Computed values

crystal; symmetry; system; functional; remark; result
otherwise H-covered Si(001)-2×1; -; reaction SbH3(g) → SbH2* + H* (dissociative adsorption) at the two atoms of one dimer (bare Si and bare Si), 2.36 nm² cell; transition-state theory on rev-vdW-DF2//r2SCAN+rVV10; r2SCAN+rVV10 missed its lab check on barriers; log₁₀ of the first-order rate constant for reaction from the adsorbed state, in s⁻¹, at 1000 °C 11.8
CH3CHC* → CH2CHC* + H* on the Si-terminated C54-TiSi2(111) surface; -; -; r2SCAN+rVV10//rev-vdW-DF2; the same calculation in rev-vdW-DF2 missed its lab check; reaction barrier measured from the adsorbed reactant 1.34 eV
bare AlN(10-10); -; "band of the antisymmetric C-H stretch of CH3 bonded to Si (the higher in wavenumber of 2 such; 2 modes per cell) at the reacting site after the step SiMe3(NMe2) → SiMe3* + NMe2*, A_cell = 0.9 nm²"; rev-vdW-DF2; the product may have lower forms; intensity-weighted harmonic frequency ΣI_iω_i/ΣI_i 3060 1/cm
cleavage of the Si–O bond in Si(OH)F2-OH by aqueous HF; -; explicit solvation by 3 further H2O, 1 mol dm⁻³ etchant, by an associative mechanism; DLPNO-CCSD(T)/CBS//B3LYP-D4 plus ωB97M-V/SMD solvation; "this method missed its lab check; the change with temperature is unreliable"; log10(k_Eyring/s⁻¹) per bond at 80 °C with 1 mol/L etchant 5.6
bare Mo(110) surface relative to amorphous SiO2 with 4.1 OH nm⁻²; -; "initial uptake of bis(ethylbenzene)molybdenum after the inhibitor (dimethylamino)trimethylsilane (100 Pa; a layer with a one-molecule gap in each cell wherever it stays), under 10 Pa of precursor"; transition-state theory on r2SCAN+rVV10 (no better than guessing on published processes); "this method missed its lab check on sticking probabilities; first steps on ideal surfaces, not a film's selectivity; one patch of a glass that a learned potential made; the slab has a lower form; this approach missed its lab check on selectivity; uptake on Mo(110) may be too high; uptake on SiO2 is rough"; "base-10 logarithm of the uptake rate on Mo(110) relative to SiO2 at 150 °C 26.4; base-10 logarithm of the uptake rate on Mo(110) relative to SiO2 at 250 °C 22.5"
polar Pca2₁ phase of ZrO2 with 3.12 cat.% Ba and compensating vacancies on 1.56% of O sites; -; (001) thin film, in-plane biaxial strain -1%, one Zr31BaO63 quasirandom supercell, homogeneous ferroelectric switching along the polar/spacer layer-exchange path; HSE06 on r2SCAN+rVV10 geometries; -; calculated band gap (at the transition state) 5.36 eV
amorphous indium gallium zinc oxide with an atomic ratio of In:Ga:Zn = 1:2:1; -; "Ga atom (bonded to 5 O; 3.75 Å from the defect) at an O vacancy (charge 0; the missing O was bonded to 1 In and 2 Ga; nearest metals In at 1.6 Å, Ga at 1.7 Å, Ga at 2.1 Å, Ga at 3.5 Å and Ga at 3.7 Å)"; r2SCAN; "such values missed their lab check; a learned potential made the glass"; "⁷¹Ga quadrupolar coupling constant C_Q 15.0 MHz; electric field gradient asymmetry parameter 0.48"
fluorinated anatase TiO2(101), with 10.3 F per nm²; -; ligand transfer F* + SiCl4 → Cl* + SiFCl3, which hands Cl to a top Ti atom (originally bonded to 4 O and 2 F), 1.16 nm² cell; HSE06-D3(BJ)//r2SCAN+rVV10; not checked against measurements; "pre-reaction adsorption energy, negative for a bound state -0.48 eV; reaction energy at infinite separation of both reactants and products -0.34 eV; reaction energy before product desorption, relative to the separated reactants -0.77 eV; desorption energy of the gaseous reaction product 0.43 eV"
gas-phase reaction AlH2(OH) → AlH2 + OH; -; -; a collision-limit estimate on r2SCAN-D4//PBE0-D3(BJ); not checked against measurements; "upper bound on log10(k∞/s⁻¹) at 200 °C -40.1; upper bound on log10(k∞/s⁻¹) at 300 °C -30.1; upper bound on log10(k∞/s⁻¹) at 400 °C -23.0"
zinc blende GaN with Zn on 16.7% of the cation sites and Zr on 16.7% of the cation sites; -; stress-free, one quasi-random Ga32Zn8Zr8N48 cell; r2SCAN+rVV10; -; "effective coordination number of Ga 4.0; average bond distance of Ga to its bonded neighbors 1.953 Å; effective coordination number of Zr 4.0; average bond distance of Zr to its bonded neighbors 2.062 Å; effective coordination number of Zn 3.9; average bond distance of Zn to its bonded neighbors 2.035 Å"
a-InZnO (In:Zn = 1:5); -; "O atom (of a hydroxyl; neighbours Zn at 2.07 Å (which has 4 O), Zn at 2.08 Å (4 O), In at 2.30 Å (5 O); H at 0.973 Å; 0.97 Å from the defect) at an O vacancy holding two H (charge +2; as one H on metal and a hydroxyl; the missing O was bonded to 3 In; nearest metals In at 2.1 Å, In at 2.2 Å, In at 2.9 Å, Zn at 3.5 Å and In at 3.6 Å)"; r2SCAN ΔSCF; "a learned potential made the glass; without the cell's charged background, about 0.2 eV higher per unit of positive charge"; oxygen 1s core-level binding energy minus its mean value in the film without defects 1.77 eV
amorphous indium gallium zinc oxide with an atomic ratio of In:Ga:Zn = 3:1:2; -; In atom (bonded to 6 O at 2.06 to 2.32 Å), non-defective cell, melt-quench realization 7; r2SCAN; "such values missed their lab check, which had only other elements; a learned potential made the glass; the sign means little, as η is near 1"; "nuclear quadrupole interaction constant C_Q(¹¹⁵In) 216 MHz; electric field gradient asymmetry parameter 0.97"
Cu at the fcc Ir Σ9 (221)[1-10] symmetric tilt GB; -; one Ir atom replaced by solute per 0.89 nm² of GB, 2.4 Å from the boundary plane; r2SCAN; this method missed its lab check; E_seg relative to a substitutional site in bulk Ir (negative if bound) -0.07 eV
amorphous In-Ga-Zn oxide (In:Ga:Zn = 4:2:3); -; "In atom (bonded to 6 O; 3.45 Å from the defect) at interstitial H (charge -1; as H on metal; nearest metals In at 1.8 Å, In at 2.1 Å, Zn at 2.5 Å, Ga at 2.5 Å and Zn at 3.2 Å)"; r2SCAN; "not checked against measurements; a learned potential made the glass; usually not the lowest form at this charge; without the cell's charged background, about 0.2 eV higher per unit of positive charge; with the core hole its sign may differ"; "initial-state chemical shift of the In 1s binding energy from its mean in the defect-free film -0.17 eV; In 1s binding energy shift in the initial-state approximation, relative to the same atom without the defect -0.04 eV"
reaction HCl* + O* → OH* + Cl* on Al-terminated γ-TiAl(110); -; -; harmonic transition-state theory on r2SCAN+rVV10//rev-vdW-DF2; "the same calculation in rev-vdW-DF2 missed its lab check on barriers; the slab's lower magnetic state isn't used"; "log10 of the forward rate constant in s⁻¹ at 200 °C, per site at unit coverages 11.1; log10 of the forward rate constant in s⁻¹ at 300 °C, per site at unit coverages 11.2; log10 of the forward rate constant in s⁻¹ at 400 °C, per site at unit coverages 11.2"
gas-phase dissociative ionization e⁻ + In(CH2Ph)Cl2 → In(CH2Ph)Cl + Cl⁺ + 2 e⁻; -; -; r2SCAN-D4//ωB97X-D3(BJ); not checked against measurements; thermochemical onset at 0 K 16.68 eV
zinc-blende gallium antimonide; F-43m, no. 216; Sb-site Te, q = +1; PBEsol; the host's gap nearly or wholly closes in this functional; isotropic on-site force constant of Te 6.3 eV/Å²
Rh(110) slab with a single S-for-Rh substitution at 1.2 Å depth; -; optimized geometry has S off its nominal site; RPBE on rescaled rev-vdW-DF2 geometries; the same calculation in rev-vdW-DF2 missed its lab check on pure metals; "substitution energy of S for Rh (S referenced to gas-phase H2S minus H2, Rh to solid Rh) -0.95 eV; solute segregation energy (zero at the corresponding site 5.2 Å deep, negative where this site is more stable) -2.27 eV"
gaseous Pd(acac)⁻; -; singlet, anion of: (acetylacetonato)palladium; ωB97X-D3(BJ); -; "Pd–O interatomic distance (central atom to ligand) 2.371 Å; O-Pd-O bond angle 85 deg"
beta-silicon nitride; P6_3/m, no. 176; N-site H, 2c position of the N sublattice (on the triad axis), uncharged defect, H displaced from the site on relaxation; PBEsol; its small supercell probably lowers the symmetry; "closest H···Si contact distance among Si atoms adjacent to H or to its site before relaxation 1.44 Å; d(H–Si) for the 2nd closest Si neighboring H or its starting site 2.03 Å; H–Si distance for the 3rd nearest Si atom among the neighbors of H and of its initial site 2.12 Å; closest H···N contact distance among N atoms adjacent to H or to its site before relaxation 2.42 Å; d(H–N) for the 2nd–3rd closest N neighboring H or its starting site 2.51 Å"
tricarbonyl(1,3-cyclohexadiene)ruthenium adsorbed on α-cristobalite SiO2(101) with 4.9 single silanols per nm²; -; molecularly adsorbed at 0.61 per nm²; ωB97M-V//r2SCAN+rVV10; the same calculation in r2SCAN+rVV10 missed its lab check; adsorption energy, defined as E(adsorbate/surface) − E(surface) − E(free adsorbate) -0.70 eV
gaseous SiCl3(OCH2CF3); -; name: trichloro(2,2,2-trifluoroethoxy)silane; ωB97M-V//ωB97X-D3(BJ); -; "proportion of Cl 3p character in the extra electron's orbital in the optimised anion structure 38 %; proportion of Si 3s character in the extra electron's orbital in the optimised anion structure 29 %; proportion of Si 3p character in the extra electron's orbital in the optimised anion structure 24 %; proportion of the additional electron's orbital in the relaxed negative ion not described by the free atoms' occupied shells 5 %; r_rms (added-electron orbital, anion at its optimized geometry) 2.1 Å"
tetragonal SrAu2Ge2; I4/mmm, no. 139; r²SCAN geometry; HSE06; -; "ρ₀λ product along a (constant mean free path approximation) 17.6 ×10⁻¹⁶ Ω m²; ρ₀λ product along c (constant mean free path approximation) 10.9 ×10⁻¹⁶ Ω m²; ρλ product (constant mean free path, from the direction-averaged conductivity) 14.6 ×10⁻¹⁶ Ω m²"
diamond-cubic Ge; Fd-3m; Br on Ge's site, charge +1, no free-carrier scattering; HSE06 (partly with r2SCAN force constants) + T-matrix and Boltzmann transport; "the same calculation in r2SCAN missed its lab check on dopants that give free carriers; rough, as its electronic state depends on the k-points; rough, as an atom is too loosely held to be harmonic"; "defect density required to reduce the lattice thermal conductivity by 10% at room temperature 4.3e+18 cm^-3; defect density required to reduce the lattice thermal conductivity by 50% at room temperature 8e+19 cm^-3"
clean Ru(0001) vs. methylated amorphous SiO2 as a proxy for SiOCH, with Si-CH3 and OH densities of 2.8 and 1.4 nm⁻²; -; "initial uptake of bis(ethylcyclopentadienyl)ruthenium after the inhibitor diethyl sulfide (100 Pa; a full layer wherever it stays), under 10 Pa of precursor"; transition-state theory on r2SCAN+rVV10 (no better than guessing on published processes); "this method missed its lab check on sticking probabilities; first steps on ideal surfaces, not a film's selectivity; one patch of a glass that a learned potential made; the limits are for a further step that takes 1 s or no time; the slab may have a lower form; this approach missed its lab check on selectivity; uptake on Ru(0001) is rough; uptake on SiOCH may be too high"; "lower bound on the base-10 logarithm of the uptake rate on Ru(0001) relative to SiOCH at 150 °C 8.4; upper bound for the uptake rate on Ru(0001) relative to that on SiOCH, as log10, at 150 °C 12.3"
tungsten disilicide; -; (3 3 -2) face, C11b structure, unreconstructed, vicinal to (110), lowest-energy edge termination in PBEsol at midway chemical potentials, whose least coordinated atom is Si with 5 neighbours, with 1 more Si atom per period than the crystal and its terraces would have; RPBE on rescaled PBEsol geometries; not checked against measurements; work function φ 4.23 eV
wurtzite Zn0.67Mg0.33O doped with In (8.33% of cation sites), charge-compensated by cation vacancies (4.17% of cation sites); -; no applied stress, one SQS realization with cell contents Zn26Mg16In4O48, uniformly poled (one domain); PBEsol; not checked against measurements; "C11 180 GPa; C12 112 GPa; C13 91 GPa; C33 103 GPa; C44 42 GPa"
amorphous InGaZnO4; -; "O atom (bonded to 2 In and 1 Ga; 3.51 Å from the defect) at an O vacancy holding two H (charge 0; as two H on metals; the missing O was bonded to 3 In and 1 Zn; nearest metals In at 1.8 Å, Zn at 2.0 Å, In at 2.2 Å, In at 2.6 Å and Ga at 3.5 Å)"; HSE06 on r2SCAN geometries; "such values missed their lab check; a learned potential made the glass; includes a lasting rearrangement of the glass"; ¹⁷O quadrupole coupling constant (C_Q) 6.09 MHz
zinc-blende GaAs; F-43m; interstitial Ir, net spin 1 μB at charge +2 and 2 μB at charge +1; DD-r2SCAN; "the spin is unsure; such values missed their lab check"; "vertical emission energy for radiative capture of an electron by the defect in charge state +2 1.06 eV; vertical electron photoionization energy of the defect in charge state +1 1.26 eV; vertical emission energy for radiative capture of a hole by the defect in charge state +1 0.09 eV; Franck-Condon photoionization energy for hole release from charge +2 0.29 eV"
B(ads) on Ru(10-15); -; -; RPBE//rev-vdW-DF2; the same calculation in rev-vdW-DF2 missed its lab check; formation energy (reference species: BH3(g), H2(g)) -1.60 eV
amorphous indium gallium zinc oxide with an atomic ratio of In:Ga:Zn = 5:1:3; -; "O atom (bonded to 2 In and 1 Ga; 3.48 Å from the defect) at interstitial H (charge +1; as a hydroxyl; nearest metals Zn at 2.4 Å, In at 2.6 Å, Ga at 2.6 Å, In at 2.8 Å and In at 3.1 Å)"; r2SCAN; "not checked against measurements; a learned potential made the glass; without the cell's charged background, about 0.2 eV higher per unit of positive charge; with the core hole its sign may differ"; "initial-state chemical shift of the O 1s binding energy from its mean in the defect-free film -0.18 eV; O 1s binding energy shift in the initial-state approximation, relative to the same atom without the defect 0.17 eV"
gaseous Sn(CH2SiMe3)Cl3⁺; -; doublet, cation of: trichloro(trimethylsilylmethyl)tin; ωB97X-D3(BJ); the ion is at best metastable; "lowest Hirshfeld spin population on a single Cl atom 0.00; highest Cl Hirshfeld spin population 0.01"